DFT results

PBEsol gives layered hexagonal (held flat) ZnO with Mg on 66.7% of the cation sites (clamped to the wurtzite phase's (0001) plane at 0% biaxial strain, one quasi-random Mg32Zn16O48 cell) (remark: not checked against measurements) a lattice constant a of 3.267 Å and a lattice constant c of 4.530 Å.
r²SCAN gives a random zinc-blende In0.5Al0.5P alloy a lattice constant a of 5.685 Å, a mean Al-P bond length of 2.388 Å and a mean In-P bond length of 2.541 Å.